Simulation summary

* decomposition of SiH3N(C(CH3)(NCH(CH3)2))(CH(CH3)2)* to iPr-amd* and SiH3* on the Ni/Si termination of NiSi(010) (b < a < c axis convention), iPr-amd: N,N'-diisopropylacetamidinate: harmonic transition-state theory on r²SCAN+rVV10//rev-vdW-DF2 (remark: the same calculation in rev-vdW-DF2 missed its lab check on barriers; a pose with a barely broken bond is lower; the surface itself rearranges; the barrier may be too low, as DFT didn't follow the whole path) 300 °C reverse rate constant per site at unit coverages, log10(k/s⁻¹) -1.8
* decomposition of CH3CH2I* to C2H5* + I* over Ir(111) in the presence of coadsorbed cyclopentadienyl (Cp) at 1.9 nm⁻², 1.61 nm² cell: harmonic transition-state theory on RPBE//rev-vdW-DF2 (remark: the layer has a lower arrangement that the search missed; further bonds break past the saddle) 300 °C reverse rate constant per site at unit coverages, log10(k/s⁻¹) 1.6